Computed values

ordered Ga0.5Al0.5As0.5P0.5 [Cc] by DFT (r2SCAN) => shear modulus G 50 GPa, elastic modulus (E) 125 GPa